Calculated properties

formula & space group & system & theory & atomic volume [Å³/atom] \\
\hline
Sr2TiRuO6 & I4/m & +0.5% biaxial strain in the (001) plane & MACE-MPA-0 (machine-learned potential) & 12.5 \\